r2SCAN+rVV10 run on As2Se3 in the amorphous state, reaction Se-Se + H2 → Se-H + H-Se of one molecule with one Se-Se bond, at one 2.36 Å bond picked as typical, with the attacked Se bonded to 1 Se and 1 As, and the leaving Se to 1 Se and 1 As at an angle of 108° to the bond, with the molecule beside it, before it reacts (remark: a learned potential made the glass) finished: distance from the attacked Se to the leaving Se = 2.38 Å, distance from the attacked Se to the molecule's attacking H = 2.90 Å, distance from the molecule's attacking H to the transferred H = 0.75 Å, distance from the leaving Se to the transferred H = 3.19 Å